Calculated properties

The point defect Sb_Se in a sheet of CrSeBr (1 of 12 replaced) was studied in HSE06 hybrid DFT, where its ΔE_sub equals 2.4 eV.
the ZnHgCdS₃ (100) surface (P2₁, No. 4) (6.0 Å thin film) was studied in DFT (PBEsol), where its calculated bandgap equals 1.8 eV.
The point defect Si_Ge in Zr₅Ge₃ (P6₃/mcm, No. 193) (1 of 12 replaced) was studied in r2SCAN+D3(BJ)-ATM+SOC, where its electronic density of states near the Fermi level (within about 0.4 eV) equals 0.496 states/eV per atom.
Within r2SCAN meta-GGA, CdBeGe₂As₄ (I4̄, No. 82) is found to have a direction-averaged hole mass m_h (harmonic mean) of 0.130 mₑ, a shear modulus (VRH average) of 41.68 GPa, a Hill-averaged Young's modulus of 104.0 GPa, an enthalpy of mixing ΔH_mix from the I4̄2d end members CdGeAs₂ and BeGeAs₂ of 39.18 meV per atom, a Poisson's ratio ν_H in the Hill approximation of 0.248 and a longitudinal wave velocity of the polycrystalline aggregate of 4.876 km s⁻¹.
MoCr3Rh4 (I4/mmm) was studied in PBEsol+DMFT (remark: not the ground state), where its maximum dynamically screened moment of a d shell in the paramagnetic state equals 0.839 Bohr magnetons, its highest instantaneous on-site magnetic moment of the d electrons equals 2.239 Bohr magnetons and its quasiparticle mass renormalization equals 1.572.
the Ga₂AlN₃ (100) surface (Cmc2₁, No. 36) (14.2 Å thin film) was studied in DFT-LDA (remark: doubtful: it includes the strain energy of another functional's geometry), where its surface formation energy equals 2.2 J m-2.
Al₅Ni₂Ti₄ (P2/m, No. 10) was studied in DFT (PBEsol), where its transverse acoustic velocity v_T in polycrystalline form equals 4.149 km s⁻¹ and its Θ_D (elastic) equals 554.1 K.
Within r2SCAN meta-GGA, the neutral point defect Hᵢ in RhSrKH₆ (F4̄3m, No. 216) (periodic cell with 36 atoms) is found to have a total spin magnetic moment of the cell of 1 Bohr magnetons and a maximum atom-resolved spin moment of 0.223 Bohr magnetons.
The point defect Al_Ga (site 2 of 5) in Ga₅In₃As₇Sb (P1, No. 1) (1 of 10 replaced) was studied in r2SCAN+SOC (remark: doubtful: it includes the strain energy of another functional's geometry), where its ΔE_sub equals -0.3 eV.
Pb4Sn4Se5STe2 (Fmm2) was studied in r2SCAN meta-GGA, where its enthalpy of formation equals -0.5 eV per atom.
Within DFT (PBEsol), the neutral point defect Va_Sr in SrLi₂Se₂ (P3̄m1, No. 164) (supercell size: 30 atoms, reference: pure elements) (remark: doubtful) is found to have a formation enthalpy of 6.8 eV.
Within r2SCAN+D3(BJ)-ATM, the AlGa₃Zr₃ (100) surface (C2/m, No. 12) (9.7 Å thin film) is found to have a work function φ of 3.8 eV.
Ir₇Co₅ (Cmmm, No. 65) was studied in DFT (PBEsol), where its K_0 equals 307 GPa.
The (110) surface of SrN (C2/m) (9.0 Å film) was studied in WC, where its work function φ equals 2.2 eV.
Within BLYP, the CaSr₄S₅ (100) surface (I4/mmm, No. 139) (8.4 Å thin film) (remark: doubtful: it includes the strain energy of another functional's geometry) is found to have a surface formation energy of 0.7 J m-2.
Within DFT-LDA, the neutral point defect Va_Te (next to 3 Ga and 3 In) in InGeGaTe₃ (P3m1, No. 156) (periodic cell with 24 atoms) is found to have an electronic density of states near the Fermi level (within about 0.4 eV) of 0.393 states/eV per atom.
Within DFT (PBEsol), MgZnCd2O4 (Pmmm) is found to have a mean bond length at the Zn site for 6-fold coordination of 2.273 Å.
Within r2SCAN meta-GGA, P substituting for As (3-fold site) in MoNiAs (P-62m) (1 in 9) is found to have an electronic density of states near the Fermi level (within about 0.4 eV) of 0.671 states/eV per atom.
Mg substituting for In (site 4 of 4) in In2SiO5 (P-1) (1 in 8) was studied in DFT (PBEsol), where its calculated largest energy gap near the Fermi level equals 2.520 eV and its calculated gap between the highest occupied and lowest unoccupied levels equals 0.000 eV.
Within r2SCAN meta-GGA, the neutral point defect Va_O (site 4 of 4) in CuMg₂As₂O₈ (P1̄, No. 2) (periodic cell with 26 atoms) is found to have a total spin magnetic moment of the cell of 2 Bohr magnetons and a maximum atom-resolved spin moment of 0.690 Bohr magnetons.
The neutral point defect Sᵢ in Pt₅S₃Se₆Te (P3m1, No. 156) (supercell size: 45 atoms, reference: pure elements) was studied in PET-OMAD-S (machine-learned potential) (remark: doubtful: it includes the strain energy of another functional's geometry), where its formation enthalpy equals 0.4 eV.
The point defect Ga_C in Sc₂C₃N₆ (R3̄c, No. 167) (1 of 12 replaced) was studied in r2SCAN meta-GGA, where its ΔE_sub equals 3.7 eV.
Within DFT-LDA, the neutral point defect Cu_Si (4-fold site) in ZnCu₄Ca₂Si₃ (P4̄m2, No. 115) (periodic cell with 30 atoms) is found to have an electronic density of states near the Fermi level (within about 0.4 eV) of 0.421 states/eV per atom.
Within vdW-DF3-opt1, the neutral point defect Va_As (site 2 of 7) in Al₅Ga₂As₇ (R3m, No. 160) (supercell size: 42 atoms, reference: pure elements) (remark: doubtful: it includes the strain energy of another functional's geometry) is found to have a formation enthalpy of 3.0 eV.